DFT results

HSE06 gives F on O's site next to Y on Zr's site in ZrSiO4 (space group I41/amd) (charge +1, spin 1/2, about C1 symmetry) a net spin on all the F atoms of 0.00 electrons, a net spin on all the O atoms of 1.03 electrons, a net spin on all the Si atoms of -0.01 electrons, a net spin on all the Y atoms of 0.00 electrons and a net spin on all the Zr atoms of -0.02 electrons. HSE06 gives a N-for-S substitution in cubic Zn4SeS3 (space group P-43m) (ordered alloy, chemical potentials referenced to the elemental phases) (remark: not checked against measurements) a formation energy with Fermi level in mid gap of 2.73 eV, a most stable charge with Fermi level in mid gap of -1 e and a formation energy with Fermi level at valence band top (charge -1) of 4.24 eV. r²SCAN gives Mg on Si's site next to interstitial F in 4H-SiC (space group P63mc) (on the hexagonal site of Si, net spin 0 μB at charge -1 and 1 μB at charge -2, in a metastable form at charge -1) (remark: a lower electronic state was found; one charge is never the lowest (negative U); such values missed their lab check) a relaxation energy (charge -1, from the geometry of charge -2) of 1.10 eV. TASK gives a near-interface N dangling bond back-bonded to two Si for Si3N4 on polar GaN faces (interface 1 between GaN (Ga face, (0001)) and amorphous Si3N4, 5.4 Å into the Si3N4) (remark: one site in one model; shallow levels aren't counted) a stable charge with the Fermi level at the VBM of GaN of 1 e and a stable charge with the Fermi level at the CBM of GaN of -1 e. r²SCAN gives an O atom (bonded to 2 Ga and 1 Zn at 1.88 to 2.01 Å) in amorphous multicomponent oxide with In, Ga and Zn cations in a mole ratio of 1:2:1 (defect-free quenched configuration #8) (remark: such values missed their lab check; a learned potential made the glass) a quadrupole coupling C_Q of ¹⁷O of 4.90 MHz and a field-gradient asymmetry η of 0.85. PBEsol at r2SCAN's lattice predicts that Mg on Al's site next to interstitial H in wurtzite AlN (space group P63mc) (charge 0, Cs symmetry, local vibrational mode: the 2nd highest of 3, a bend or wag of H across its bond to N) has a harmonic wavenumber of 983 cm-1. HSE06 gives a Tc-for-Ga substitution in monoclinic Ga2O3 (charge +1, spin 3/2, on the Ga site with 6 O at a mean 2.00 Å, about Cs symmetry, nucleus: Ga with 4 O at 1.82 to 1.86 Å, 3.38 Å from the atom with the most spin, mean of 2 alike, the higher in isotropic coupling's size of 2 such) (remark: the isotropic part lacks core polarization) a principal ⁶⁹Ga hyperfine value (smallest in size) of 15.3 MHz, a principal ⁶⁹Ga hyperfine value (middle in size) of 15.5 MHz and a principal ⁶⁹Ga hyperfine value (largest in size) of 19.2 MHz. LDA predicts that rock salt Al0.75Sc0.25N with P on 2.08% of the anion sites (fully relaxed, single Al36Sc12PN47 SQS) (remark: the same calculation in r2SCAN+rVV10 missed its lab check) has an energy relative to the wurtzite phase of 104.8 meV per formula unit. HSE06 predicts that O interstitial near the amorphous HfO2/amorphous SiO2 interface (depth of 6.0 Å in amorphous HfO2 from interface 1, 2 O neighbor(s) in charge state +2, 3 Hf neighbor(s) in charge state -2) (remark: one site in one model; this method missed its lab check; includes rebonding) has a vertical level above valence band of amorphous HfO2 (charge +1 to 0) of 3.29 eV, a relaxation energy after the vertical transition (charge +1 to 0) of 1.87 eV, a vertical level above valence band of amorphous HfO2 (charge 0 to +1) of -0.10 eV, a relaxation energy after the vertical transition (charge 0 to +1) of 1.51 eV and a mass-weighted displacement ΔQ between the charge states (+1/0) of 6.1 amu^½ Å. optB88-vdW on rev-vdW-DF2 geometries predicts that an ordered monolayer of the phosphonic acid C18H39O3P (R-PO(OH)2 → RPO3H* + ½ H2, R = octadecyl) on bare Ni(111) (3.21 molecules per nm², 1 per cell) (remark: not checked against measurements; uncertain by about 0.2 μB) has a change in the ferromagnetic slab's spin moment on coating of 0.3 μB per molecule. r2SCAN with HSE06 band edges gives a K-for-Sc substitution in monoclinic ScAl7N8 (space group Cm) (chemically ordered alloy, growth conditions giving the lowest formation energy, Δμ(K) = 0 eV, Δμ(Sc) = -3.33 eV with respect to elemental K and Sc) (remark: the host itself is unstable; the chemical potentials are unsure; not converged with the cell's size; not checked against measurements) a formation energy with Fermi level at valence band top (charge -2) of 10.84 eV. r2SCAN+rVV10 gives strontium and germanium co-doped zinc blende GaN, 12.5 at.% Sr and 12.5 at.% Ge on the cation sublattice (fully relaxed, single Ga36Sr6Ge6N48 SQS) an effective coordination number of Ga of 3.9, a mean bond length of Ga of 1.957 Å, an effective coordination number of Ge of 3.9, a mean bond length of Ge of 1.884 Å, an effective coordination number of Sr of 4.0 and a mean bond length of Sr of 2.374 Å.